Computed values

Within transition-state theory on r2SCAN+rVV10 with PBEsol's prefactor, a Zn monomer at a close-packed step on Rh(100) (remark: this method missed its lab check on barriers; the program warned about an electronic state; the slab's magnetism may be an artefact) is found to have a hopping rate per path for step descent at 25 °C of 0.0018 s⁻¹, a hopping rate per path for step descent at 100 °C of 2.3 s⁻¹, a hopping rate per path for step descent at 250 °C of 7700 s⁻¹ and a hopping rate per path for step descent at 400 °C of 700000 s⁻¹.